DFT results

Compound; System; Theory; Transverse in-plane strain ε_trans [%]
Ga4SeS3; nanosheet, +1.6% uniaxial strain in its plane, at right angles to a shortest lattice vector; DFT (r2SCAN); -0.360